Computed values

Calculations on a Zn atom (bonded to 4 O at 1.88 to 2.05 Å) in low-density amorphous InGaZnO<sub>4</sub> (4.75 g/cm³) (defect-free, melt-quenched sample 4) with r2SCAN (remark: such values missed their lab check; a learned potential made the glass) yield a quadrupole coupling C_Q of ⁶⁷Zn of -16.5 MHz and a field-gradient asymmetry η of 0.13.